## gas-phase exchange SiH$_{2}$(CH$_{3}$)$_{2}$ + SiH$_{4}$ = 2 SiH$_{3}$CH$_{3}$
ωB97X-D3(BJ) results
activation entropy at 298 K and 1 bar (from separated reactants, singlet path): -145.8 J/(mol K)
zero-point contribution to the activation enthalpy (from separated reactants, singlet path): 9.9 kJ/mol

## polar orthorhombic (Pca21) HfO2 with Ca on 6.25% of the cation sites and compensating vacancies on 3.12% of the O sites, (111) film at 0% biaxial strain, one quasi-random Hf30Ca2O62 cell, uniform polarization reversal through the tetragonal structure
r²SCAN+rVV10 results
remark: this method missed its lab check; the tetragonal structure is distorted; real films switch at far lower fields
intrinsic coercive field from the path's steepest slope (forward): 16.1 MV/cm
intrinsic coercive field from the path's steepest slope (backward): 10.8 MV/cm